Relaxed structures from a DFT study of interstitial O near the interface of Al2O3 on 4H-SiC(0001)

They can include metastable forms and reference structures, such as a clean host or a free molecule. Learned potentials proposed many of the starting structures, and made any amorphous part.

A periodic cell (Al50C75H4O82Si75), relaxed in HSE06:
286
Lattice="11.0974 0 0 -0.4268 11.0892 0 0.2194 0.2714 24.2736" pbc="T T T"
C 8.184 0.802 0.115
C 10.344 3.13 0.212
C 7.329 3.767 0.206
C 4.29 4.452 0.161
C 6.497 6.691 0.211
C 0.09 0.134 0.309
C 5.191 1.54 0.33
C 2.249 2.318 0.32
C 3.483 7.559 0.337
C 8.663 8.947 0.293
C 5.574 9.648 0.252
C 1.304 5.281 0.376
C 9.48 6.023 0.413
C 0.543 8.282 0.393
C 2.63 10.489 0.483
Si 6.49 0.284 0.819
Si 8.619 2.542 0.775
Si 5.618 3.293 0.837
Si 4.763 6.198 0.772
Si 6.878 8.43 0.823
Si 0.479 1.893 0.892
Si 7.738 5.474 0.889
Si 9.015 10.719 0.855
Si 3.529 1.11 1.044
Si 2.653 4.059 0.956
Si 1.793 7.007 0.967
Si 9.9 7.738 1.012
Si 3.948 9.232 1.032
Si 10.726 4.774 1.059
Si 0.915 10 1.056
C 6.483 0.324 2.744
C 8.617 2.544 2.719
C 4.756 6.244 2.72
C 6.919 8.457 2.74
C 0.512 1.84 2.789
C 5.62 3.296 2.754
C 2.628 4.045 2.827
C 7.751 5.498 2.782
C 1.785 6.994 2.836
C 9.044 10.695 2.759
C 3.495 1.101 2.883
C 10.732 4.774 2.89
C 9.91 7.737 2.855
C 3.913 9.226 2.877
C 0.92 9.966 2.891
Si 9.884 1.333 3.398
Si 6.907 2.055 3.368
Si 9.009 4.256 3.429
Si 6.038 5.017 3.392
Si 3.076 5.766 3.435
Si 8.173 7.224 3.417
Si 5.206 7.961 3.401
Si 7.329 10.188 3.386
Si 1.778 0.611 3.469
Si 3.931 2.827 3.451
Si 0.929 3.544 3.466
Si 0.08 6.499 3.482
Si 2.211 8.72 3.48
Si 10.301 9.474 3.461
Si 4.365 10.946 3.457
C 1.771 0.588 5.341
C 9.882 1.324 5.299
C 6.895 2.054 5.279
C 3.916 2.811 5.333
C 0.926 3.536 5.341
C 9.019 4.266 5.317
C 6.037 5.018 5.292
C 3.06 5.759 5.324
C 8.174 7.228 5.307
C 5.194 7.962 5.3
C 10.301 9.458 5.334
C 7.322 10.184 5.286
C 4.341 10.934 5.333
C 0.07 6.495 5.35
C 2.2 8.708 5.352
Si 6.476 0.33 5.924
Si 3.485 1.079 5.944
Si 0.488 1.811 5.949
Si 8.59 2.545 5.93
Si 5.628 3.295 5.927
Si 10.729 4.763 5.95
Si 7.742 5.504 5.931
Si 4.767 6.245 5.94
Si 9.875 7.728 5.945
Si 6.894 8.461 5.929
Si 3.918 9.2 5.946
Si 9.019 10.689 5.932
Si 2.633 4.035 5.954
Si 1.778 6.98 5.966
Si 0.916 9.944 5.954
C 6.461 0.32 7.804
C 3.475 1.068 7.817
C 0.487 1.799 7.824
C 8.581 2.541 7.818
C 5.623 3.292 7.813
C 2.624 4.025 7.834
C 10.725 4.756 7.828
C 7.744 5.506 7.812
C 4.758 6.241 7.824
C 1.769 6.967 7.843
C 9.872 7.724 7.815
C 6.883 8.459 7.812
C 3.905 9.196 7.831
C 0.916 9.928 7.826
C 9.016 10.682 7.811
Si 8.152 0.811 8.441
Si 5.188 1.562 8.425
Si 2.198 2.296 8.448
Si 10.291 3.023 8.437
Si 8.586 8.952 8.443
Si 10.731 11.156 8.442
Si 7.319 3.796 8.466
Si 4.338 4.515 8.45
Si 1.333 5.241 8.47
Si 9.447 6.003 8.453
Si 6.467 6.73 8.457
Si 3.477 7.47 8.464
Si 0.481 8.199 8.456
Si 5.611 9.688 8.466
Si 2.621 10.431 8.452
C 8.128 0.796 10.33
C 5.178 1.566 10.289
C 2.197 2.293 10.347
C 10.275 3 10.307
C 4.331 4.503 10.343
C 9.455 6.011 10.322
C 6.464 6.722 10.334
C 0.48 8.182 10.341
C 8.575 8.951 10.313
C 2.612 10.434 10.342
C 10.731 11.135 10.321
C 7.322 3.807 10.386
C 1.32 5.217 10.373
C 3.461 7.463 10.356
C 5.596 9.683 10.369
Si 3.485 1.07 10.928
Si 0.475 1.779 10.899
Si 8.568 2.512 10.889
Si 5.615 3.273 10.935
Si 2.623 4.013 10.936
Si 4.764 6.238 10.948
Si 0.913 9.899 10.947
Si 9.003 10.664 10.902
Si 6.414 0.324 10.971
Si 10.677 4.73 10.955
Si 7.776 5.559 11.033
Si 1.749 6.94 10.953
Si 9.855 7.733 10.954
Si 6.875 8.438 10.994
Si 3.887 9.191 10.956
H 0.493 1.746 12.376
H 4.739 6.207 12.438
O 10.524 4.611 12.533
O 9.072 10.716 12.537
O 6.211 0.442 12.613
O 3.605 1.14 12.596
O 8.47 2.41 12.551
O 5.581 3.148 12.606
O 2.762 3.993 12.611
O 1.804 6.894 12.604
O 9.731 7.89 12.602
O 6.897 8.303 12.588
O 3.788 9.299 12.596
O 0.906 9.71 12.586
O 7.949 5.732 12.655
Al 3.971 2.811 13.538
Al 8.072 7.402 13.544
Al 4.259 10.875 13.503
Al 2.001 8.464 13.634
Al 6.89 2.234 13.666
Al 9.332 3.994 13.67
Al 10.118 9.4 13.673
Al 9.554 0.988 13.775
Al 2.544 5.33 13.931
O 10.309 2.549 14.207
O 10.452 11.058 14.429
O 7.686 3.684 14.524
O 7.939 0.965 14.59
O 5.011 1.745 14.603
O 8.657 8.865 14.601
O 2.709 10.084 14.577
O 3.889 4.258 14.716
O 2.888 6.992 14.672
O 0.449 8.719 14.702
Al 1.082 10.967 14.828
O 2.017 1.593 14.856
O 1.23 4.473 14.931
Al 0.709 2.714 15.097
O 9.687 5.139 15.05
O 5.172 10.326 15.083
O 7.592 6.772 15.229
Al 7.846 5.053 15.666
Al 6.636 11.132 15.758
Al 0.079 5.425 15.904
Al 3.828 9.513 16.004
Al 8.096 8.345 16.203
Al 4.656 1.308 16.275
Al 4.39 4.269 16.395
Al 2.816 7.067 16.418
O 0.924 6.818 16.53
Al 0.342 8.556 16.503
O 6.168 4.283 16.641
O 0.618 10.568 16.588
O 11.06 2.288 16.717
O 2.259 8.764 16.739
O 4.487 7.934 16.814
O 6.329 1.323 16.851
O 7.327 9.98 16.887
O 3.49 10.979 17.007
O 9.681 8.462 17.082
O 3.966 2.679 17.185
O 3.203 5.426 17.165
O 8.711 4.918 17.304
O 0.229 4.654 17.544
Al 0.324 0.802 17.568
Al 6.866 2.897 17.608
Al 9.958 3.473 17.701
O 7.199 7.413 17.698
Al 1.977 10.274 17.818
O 8.527 2.415 17.884
Al 5.547 7.772 18.227
Al 1.814 5.03 18.252
Al 8.453 6.331 18.317
O 1.915 0.858 18.445
O 0.539 8.972 18.603
O 9.764 11.214 18.613
Al 3.213 2.033 18.686
Al 7.045 10.314 18.651
Al 9.839 8.923 18.892
O 5.521 9.456 18.942
O 2.208 3.473 19.115
O 2.903 9.456 19.124
O 6.202 3.455 19.226
O 10.379 2.789 19.346
O 9.699 7.107 19.285
Al 9.132 1.398 19.387
O 1.743 6.335 19.44
O 7.352 0.803 19.51
Al 1.789 8.13 19.512
O 8.171 9.324 19.545
O 4.545 1.113 19.572
O 5.123 6.513 19.572
Al 4.223 10.399 19.747
O 7.909 5.524 19.771
Al 6.246 5.083 20.012
Al 0.804 3.03 20.141
Al 5.936 2.123 20.422
Al 9.296 6.222 20.826
O 10.179 9.448 20.94
O 1.122 1.642 21.066
O 2.509 7.846 21.139
O 9.558 0.808 21.169
O 0.669 4.394 21.181
Al 4.178 7.005 21.168
Al 8.332 9.25 21.331
O 1.457 10.502 21.344
Al 10.809 11.173 21.308
O 4.791 3.021 21.426
Al 1.554 5.988 21.395
O 4.219 10.036 21.446
O 10.937 6.826 21.541
O 7.328 2.322 21.734
O 3.369 5.5 21.661
O 8.272 7.444 21.683
O 6.467 5.172 21.825
O 5.632 7.818 21.807
O 9.224 4.727 21.992
O 7.034 10.295 21.98
Al 10.646 8.378 22.291
Al 2.568 9.412 22.262
Al 8.209 0.854 22.357
Al 2.137 0.997 22.405
Al 7.642 3.943 22.497
Al 6.847 6.795 22.535
Al 3.975 4.023 22.554
Al 5.452 9.481 22.591
Al 10.848 4.343 22.722
O 0.499 0.546 23.146
O 2.696 2.645 23.114
O 9.273 9.193 23.146
O 1.178 5.438 23.239
O 3.719 8.326 23.24
O 0.994 8.689 23.209
O 2.784 10.939 23.319
H 5.308 1.794 23.512
H 9.713 6.302 23.595

A periodic cell (Al50C75H4O82Si75, charge -2), relaxed in HSE06:
286
Lattice="11.0974 0 0 -0.4268 11.0892 0 0.2194 0.2714 24.2736" pbc="T T T"
C 8.173 0.81 0.141
C 10.34 3.136 0.249
C 7.325 3.763 0.233
C 4.294 4.489 0.174
C 6.464 6.701 0.173
C 0.423 8.229 0.208
C 5.58 9.667 0.228
C 0.021 0.171 0.284
C 5.182 1.563 0.348
C 3.444 7.601 0.333
C 8.667 8.949 0.263
C 2.606 10.558 0.31
C 2.234 2.397 0.365
C 1.299 5.293 0.372
C 9.456 6.018 0.429
Si 6.486 0.296 0.814
Si 8.622 2.543 0.794
Si 4.739 6.243 0.757
Si 6.882 8.444 0.782
Si 0.863 9.956 0.814
Si 0.472 1.895 0.888
Si 5.615 3.314 0.85
Si 7.721 5.489 0.867
Si 1.701 7.07 0.856
Si 8.995 10.718 0.884
Si 3.495 1.137 1.011
Si 2.647 4.112 0.987
Si 9.909 7.737 0.985
Si 3.918 9.285 0.95
Si 10.711 4.789 1.056
C 6.47 0.344 2.745
C 8.608 2.56 2.734
C 4.736 6.277 2.708
C 6.905 8.475 2.718
C 0.907 9.983 2.744
C 0.5 1.857 2.79
C 5.605 3.32 2.762
C 2.622 4.079 2.847
C 7.729 5.518 2.773
C 1.759 7.023 2.773
C 9.881 7.75 2.846
C 3.893 9.272 2.824
C 9.016 10.705 2.78
C 3.476 1.12 2.854
C 10.723 4.794 2.891
Si 1.758 0.606 3.412
Si 9.876 1.345 3.393
Si 6.897 2.074 3.364
Si 3.914 2.847 3.441
Si 8.998 4.282 3.418
Si 6.019 5.047 3.381
Si 3.049 5.812 3.409
Si 8.159 7.246 3.399
Si 5.184 8 3.36
Si 2.184 8.752 3.402
Si 10.303 9.486 3.408
Si 7.312 10.202 3.381
Si 4.347 10.97 3.431
Si 0.917 3.562 3.459
Si 0.067 6.529 3.454
C 1.763 0.599 5.306
C 9.876 1.346 5.297
C 6.887 2.079 5.277
C 3.905 2.83 5.326
C 0.918 3.556 5.338
C 9.011 4.292 5.311
C 6.024 5.046 5.285
C 3.047 5.792 5.309
C 0.065 6.519 5.334
C 8.162 7.253 5.296
C 5.18 7.994 5.274
C 2.187 8.737 5.304
C 10.306 9.482 5.301
C 7.312 10.205 5.283
C 4.332 10.961 5.315
Si 6.467 0.354 5.91
Si 3.472 1.097 5.924
Si 0.486 1.827 5.932
Si 8.586 2.569 5.918
Si 5.618 3.32 5.915
Si 2.624 4.063 5.939
Si 10.725 4.789 5.937
Si 7.733 5.531 5.917
Si 4.754 6.277 5.92
Si 1.769 7.014 5.943
Si 9.871 7.753 5.919
Si 6.883 8.484 5.911
Si 3.902 9.228 5.916
Si 0.912 9.964 5.928
Si 9.019 10.706 5.911
C 6.46 0.349 7.791
C 3.471 1.091 7.807
C 0.49 1.82 7.817
C 8.582 2.567 7.808
C 5.619 3.318 7.804
C 2.623 4.053 7.826
C 10.726 4.783 7.821
C 7.742 5.532 7.801
C 4.753 6.271 7.81
C 1.767 6.999 7.831
C 9.871 7.75 7.797
C 6.88 8.483 7.796
C 3.9 9.225 7.813
C 0.916 9.952 7.81
C 9.019 10.703 7.799
Si 8.156 0.835 8.426
Si 5.186 1.587 8.413
Si 2.201 2.324 8.443
Si 10.294 3.048 8.427
Si 4.336 4.545 8.44
Si 9.447 6.03 8.441
Si 6.464 6.758 8.442
Si 0.476 8.229 8.446
Si 8.585 8.974 8.43
Si 5.612 9.715 8.444
Si 2.615 10.457 8.448
Si 10.734 11.175 8.437
Si 7.321 3.821 8.451
Si 1.335 5.272 8.465
Si 3.475 7.502 8.454
C 8.141 0.823 10.315
C 5.184 1.593 10.281
C 2.208 2.323 10.348
C 10.284 3.025 10.301
C 4.336 4.533 10.337
C 9.458 6.036 10.313
C 6.465 6.75 10.316
C 3.467 7.502 10.349
C 0.475 8.213 10.33
C 8.579 8.973 10.304
C 5.614 9.715 10.339
C 2.612 10.462 10.348
C 10.74 11.154 10.324
C 7.329 3.833 10.365
C 1.329 5.25 10.375
Si 3.495 1.097 10.935
Si 0.485 1.802 10.895
Si 8.574 2.539 10.884
Si 5.628 3.303 10.92
Si 2.633 4.045 10.947
Si 4.768 6.272 10.94
Si 3.913 9.233 10.949
Si 9.009 10.685 10.899
Si 6.431 0.353 10.954
Si 10.681 4.758 10.951
Si 7.775 5.585 11.018
Si 1.752 6.985 10.951
Si 9.855 7.757 10.957
Si 6.88 8.463 10.984
Si 0.916 9.912 10.978
H 0.517 1.764 12.367
H 4.751 6.243 12.427
O 8.464 2.439 12.54
O 10.519 4.633 12.527
O 9.063 10.72 12.532
O 6.251 0.479 12.598
O 3.641 1.174 12.607
O 5.616 3.186 12.589
O 2.797 4.013 12.628
O 7.923 5.755 12.633
O 1.781 6.96 12.586
O 9.722 7.896 12.606
O 6.9 8.321 12.577
O 3.91 9.38 12.569
O 0.899 9.695 12.618
Al 4.048 2.844 13.531
Al 4.311 10.895 13.48
Al 8.039 7.388 13.561
Al 6.914 2.245 13.683
Al 9.371 3.97 13.685
Al 1.907 8.388 13.731
Al 10.087 9.354 13.735
Al 9.57 0.955 13.784
Al 2.566 5.252 14.031
O 10.347 2.511 14.145
O 7.728 3.681 14.544
O 10.431 11.007 14.457
O 7.964 0.957 14.593
O 5.092 1.801 14.596
O 8.618 8.829 14.633
O 2.69 9.98 14.594
O 3.943 4.244 14.749
O 2.804 6.919 14.71
O 0.41 8.676 14.784
O 1.994 1.507 14.891
Al 1.064 10.885 14.88
O 1.251 4.395 14.967
Al 0.703 2.647 15.112
O 9.752 5.093 15.066
O 5.141 10.44 15.118
O 7.614 6.711 15.226
Al 7.926 5.027 15.721
Al 6.696 11.105 15.777
Al 0.123 5.37 15.975
Al 3.833 9.487 16.021
Al 4.732 1.229 16.244
Al 8.085 8.272 16.269
Al 4.448 4.229 16.443
Al 2.884 7.046 16.487
O 0.967 6.768 16.588
O 4.581 7.901 16.581
Al 0.336 8.483 16.643
O 0.588 10.519 16.625
O 10.959 2.237 16.668
O 6.225 4.212 16.724
O 6.393 1.285 16.874
O 2.322 8.746 16.854
O 7.369 9.945 16.88
O 3.48 10.965 17.039
O 4.022 2.614 17.139
O 9.668 8.36 17.144
O 3.236 5.363 17.2
O 8.808 4.939 17.333
Al 0.254 0.785 17.569
O 0.315 4.555 17.577
Al 6.883 2.822 17.697
O 7.179 7.36 17.713
Al 10.022 3.439 17.788
Al 1.921 10.283 17.876
O 8.555 2.451 18.066
Al 5.384 7.649 18.222
O 1.856 0.919 18.378
Al 1.861 4.973 18.351
Al 8.495 6.346 18.394
O 9.687 11.1 18.537
Al 3.248 1.971 18.607
O 0.591 8.845 18.582
Al 7.072 10.213 18.658
O 5.492 9.455 18.802
Al 9.887 8.92 19.024
O 3.714 7.559 19.053
O 2.334 3.407 19.176
O 10.612 2.557 19.311
O 6.21 3.303 19.345
Al 9.193 1.299 19.432
O 9.718 7.119 19.395
O 2.626 9.828 19.431
O 4.576 1.08 19.523
O 1.573 6.207 19.549
O 5.534 6.215 19.511
Al 2.03 8.041 19.45
O 7.353 0.719 19.552
O 8.139 9.229 19.587
Al 4.246 10.361 19.639
O 8.179 5.315 19.819
Al 6.523 4.919 20.02
Al 0.982 2.82 20.216
Al 5.995 1.913 20.447
Al 4.21 6.87 20.664
Al 9.393 6.239 20.942
O 10.141 9.455 20.921
O 1.585 1.374 21.099
O 9.647 0.866 21.16
O 0.722 4.211 21.23
O 2.49 7.763 21.232
Al 1.56 5.981 21.399
Al 8.404 9.123 21.385
O 4.318 10.079 21.374
O 3.454 5.406 21.483
O 4.508 2.545 21.614
Al -0.189 11.113 21.583
O 10.976 6.876 21.718
O 8.167 7.332 21.699
O 5.487 7.717 21.73
O 7.295 2.243 21.792
O 6.456 4.978 21.841
O 1.074 9.83 22.008
O 7.106 10.228 21.999
Al 3.06 1.513 22.14
O 9.283 4.672 22.072
Al 2.756 9.398 22.109
Al 8.309 0.787 22.381
Al 7.721 3.871 22.546
Al 6.713 6.709 22.474
Al -0.103 8.537 22.491
Al 5.499 9.414 22.55
Al 4.03 4.115 22.564
Al 10.907 4.264 22.75
O 9.309 9.165 23.129
O 2.924 11.133 23.128
O 11.116 0.67 23.182
O 2.67 2.889 23.191
O 1.252 5.36 23.233
O 3.737 8.521 23.303
H 5.367 1.824 23.529
H 9.737 6.332 23.615

A periodic cell (Al50C75H4O82Si75, charge +1, net moment 1 μB), relaxed in HSE06:
286
Lattice="11.0974 0 0 -0.4268 11.0892 0 0.2194 0.2714 24.2736" pbc="T T T"
C 8.184 0.804 0.114
C 10.342 3.127 0.207
C 7.327 3.772 0.201
C 4.281 4.464 0.159
C 6.492 6.697 0.206
C 5.573 9.657 0.247
C 0.087 0.13 0.296
C 5.19 1.55 0.326
C 2.242 2.323 0.312
C 3.465 7.584 0.328
C 8.664 8.946 0.288
C 1.288 5.282 0.361
C 9.476 6.02 0.411
C 0.537 8.283 0.376
C 2.621 10.501 0.472
Si 6.497 0.29 0.823
Si 8.618 2.541 0.776
Si 5.626 3.299 0.843
Si 4.772 6.201 0.786
Si 6.881 8.431 0.827
Si 0.478 1.89 0.899
Si 7.735 5.473 0.892
Si 9.013 10.714 0.858
Si 2.664 4.057 0.969
Si 1.798 7.002 0.979
Si 9.897 7.73 1.016
Si 3.964 9.247 1.047
Si 3.54 1.119 1.052
Si 10.716 4.763 1.064
Si 0.919 9.997 1.065
C 6.481 0.328 2.743
C 8.615 2.546 2.716
C 4.753 6.25 2.72
C 6.918 8.46 2.739
C 0.511 1.839 2.788
C 5.617 3.301 2.753
C 2.625 4.047 2.828
C 7.748 5.5 2.781
C 1.783 6.994 2.836
C 9.044 10.696 2.758
C 3.494 1.101 2.883
C 10.73 4.773 2.889
C 9.91 7.737 2.854
C 3.913 9.229 2.88
C 0.92 9.965 2.892
Si 9.882 1.333 3.402
Si 6.909 2.057 3.374
Si 9.007 4.257 3.435
Si 6.04 5.019 3.4
Si 3.077 5.766 3.447
Si 8.173 7.225 3.423
Si 5.21 7.964 3.412
Si 7.33 10.191 3.391
Si 1.776 0.612 3.476
Si 3.933 2.828 3.46
Si 0.925 3.542 3.473
Si 0.076 6.497 3.488
Si 2.212 8.721 3.489
Si 10.299 9.473 3.466
Si 4.369 10.95 3.467
C 1.771 0.588 5.342
C 9.881 1.325 5.298
C 6.894 2.056 5.279
C 3.915 2.812 5.334
C 0.924 3.536 5.342
C 9.018 4.267 5.317
C 6.036 5.02 5.293
C 3.06 5.759 5.326
C 8.173 7.23 5.307
C 5.193 7.963 5.302
C 10.301 9.459 5.334
C 7.322 10.185 5.286
C 4.341 10.935 5.335
C 0.069 6.496 5.351
C 2.2 8.708 5.354
Si 6.476 0.331 5.931
Si 8.589 2.546 5.936
Si 5.628 3.296 5.934
Si 7.742 5.506 5.937
Si 4.767 6.246 5.948
Si 6.894 8.463 5.936
Si 9.019 10.69 5.937
Si 3.483 1.079 5.951
Si 0.486 1.812 5.955
Si 2.631 4.035 5.961
Si 10.728 4.763 5.956
Si 1.776 6.981 5.973
Si 9.875 7.729 5.951
Si 3.917 9.201 5.954
Si 0.915 9.944 5.96
C 6.461 0.321 7.806
C 3.475 1.068 7.819
C 0.486 1.8 7.826
C 8.58 2.542 7.819
C 5.623 3.293 7.814
C 2.624 4.025 7.836
C 10.724 4.757 7.829
C 7.744 5.507 7.813
C 4.758 6.242 7.825
C 1.769 6.968 7.845
C 9.872 7.725 7.816
C 6.883 8.46 7.813
C 3.905 9.196 7.833
C 0.916 9.928 7.828
C 9.016 10.683 7.812
Si 8.152 0.812 8.446
Si 5.188 1.562 8.429
Si 10.29 3.024 8.441
Si 8.586 8.953 8.447
Si 10.73 11.156 8.446
Si 2.197 2.296 8.453
Si 7.32 3.797 8.47
Si 4.337 4.515 8.455
Si 1.332 5.242 8.475
Si 9.446 6.004 8.457
Si 6.467 6.731 8.462
Si 3.476 7.47 8.469
Si 0.48 8.2 8.461
Si 5.611 9.689 8.47
Si 2.62 10.432 8.457
C 8.128 0.797 10.332
C 5.179 1.567 10.291
C 2.197 2.293 10.349
C 10.275 3 10.309
C 4.331 4.504 10.343
C 9.455 6.011 10.323
C 6.464 6.723 10.335
C 0.48 8.183 10.342
C 8.575 8.952 10.315
C 2.613 10.435 10.344
C 10.731 11.135 10.323
C 7.322 3.808 10.386
C 1.32 5.217 10.373
C 3.46 7.463 10.356
C 5.596 9.683 10.37
Si 3.486 1.071 10.934
Si 0.475 1.78 10.904
Si 8.568 2.513 10.894
Si 5.616 3.275 10.936
Si 2.623 4.013 10.939
Si 0.913 9.9 10.95
Si 9.003 10.665 10.905
Si 6.414 0.324 10.973
Si 10.677 4.731 10.958
Si 7.776 5.56 11.035
Si 4.765 6.238 10.952
Si 1.748 6.939 10.955
Si 9.855 7.734 10.957
Si 6.875 8.439 10.996
Si 3.886 9.189 10.957
H 0.492 1.747 12.38
H 4.74 6.208 12.44
O 10.525 4.612 12.535
O 9.074 10.717 12.538
O 6.209 0.437 12.613
O 3.608 1.141 12.601
O 8.469 2.413 12.553
O 5.584 3.152 12.605
O 2.762 3.993 12.611
O 1.804 6.89 12.604
O 9.731 7.891 12.603
O 6.896 8.304 12.589
O 3.787 9.294 12.596
O 0.908 9.711 12.588
O 7.949 5.733 12.655
Al 3.978 2.817 13.539
Al 8.071 7.403 13.544
Al 4.259 10.868 13.498
Al 2.002 8.461 13.634
Al 6.887 2.239 13.675
Al 9.334 3.993 13.671
Al 10.118 9.401 13.674
Al 9.555 0.99 13.778
Al 2.544 5.332 13.929
O 10.311 2.55 14.209
O 10.453 11.058 14.432
O 7.687 3.686 14.527
O 7.94 0.967 14.591
O 5.026 1.763 14.606
O 8.656 8.867 14.6
O 2.709 10.082 14.578
O 3.89 4.265 14.714
O 2.887 6.996 14.67
O 0.449 8.715 14.701
Al 1.083 10.968 14.826
O 2.02 1.592 14.863
O 1.233 4.473 14.933
Al 0.711 2.713 15.098
O 9.688 5.143 15.051
O 5.168 10.335 15.084
O 7.592 6.774 15.23
Al 7.848 5.056 15.664
Al 6.638 11.132 15.756
Al 0.08 5.426 15.902
Al 3.826 9.516 16.001
Al 8.098 8.344 16.198
Al 4.66 1.306 16.269
Al 4.394 4.27 16.39
Al 2.819 7.067 16.414
O 0.928 6.815 16.536
Al 0.345 8.553 16.496
O 6.17 4.286 16.647
O 0.618 10.564 16.589
O 11.059 2.287 16.721
O 2.26 8.762 16.746
O 4.49 7.938 16.807
O 6.33 1.318 16.858
O 7.328 9.979 16.887
O 3.491 10.981 17.011
O 9.683 8.458 17.079
O 3.969 2.679 17.18
O 3.209 5.429 17.166
O 8.712 4.914 17.305
O 0.227 4.653 17.545
Al 0.325 0.799 17.564
Al 6.865 2.896 17.603
Al 9.956 3.473 17.698
O 7.207 7.413 17.699
Al 1.978 10.276 17.816
O 8.524 2.411 17.889
Al 1.815 5.027 18.239
Al 5.554 7.776 18.21
Al 8.462 6.331 18.309
O 1.914 0.858 18.449
O 0.538 8.973 18.609
Al 7.043 10.318 18.645
O 9.776 11.219 18.63
Al 3.214 2.032 18.673
Al 9.839 8.92 18.88
O 5.524 9.453 18.945
O 2.211 3.473 19.113
O 2.903 9.457 19.127
O 6.199 3.451 19.23
O 9.702 7.109 19.288
Al 9.13 1.404 19.385
O 10.372 2.798 19.354
O 1.746 6.328 19.442
O 7.349 0.801 19.522
Al 1.792 8.126 19.497
O 8.174 9.329 19.538
O 4.544 1.112 19.57
O 5.13 6.509 19.558
Al 4.225 10.401 19.736
O 7.916 5.524 19.768
Al 6.256 5.081 19.993
Al 0.805 3.029 20.131
Al 5.936 2.113 20.416
Al 9.292 6.221 20.82
O 10.178 9.445 20.943
O 1.113 1.644 21.07
Al 4.182 6.984 21.121
O 2.516 7.842 21.134
O 9.559 0.805 21.174
O 0.679 4.386 21.188
Al 8.331 9.251 21.317
O 1.457 10.504 21.343
Al 10.806 11.17 21.278
O 4.792 2.988 21.449
Al 1.556 5.983 21.368
O 4.216 10.041 21.444
O 3.37 5.492 21.649
O 10.936 6.813 21.551
O 7.331 2.322 21.737
O 8.263 7.445 21.68
O 6.457 5.169 21.816
O 5.604 7.812 21.816
O 9.22 4.728 21.994
O 7.036 10.289 21.982
Al 2.574 9.409 22.237
Al 8.208 0.854 22.35
Al 10.637 8.37 22.285
Al 2.136 0.991 22.39
Al 7.637 3.943 22.486
Al 3.981 4.023 22.541
Al 6.836 6.794 22.524
Al 5.457 9.488 22.578
Al 10.842 4.34 22.711
O 2.689 2.64 23.125
O 9.271 9.187 23.149
O 0.508 0.527 23.151
O 1.184 5.437 23.245
O 0.985 8.687 23.213
O 3.699 8.336 23.258
O 2.786 10.933 23.323
H 5.306 1.805 23.508
H 9.706 6.298 23.593
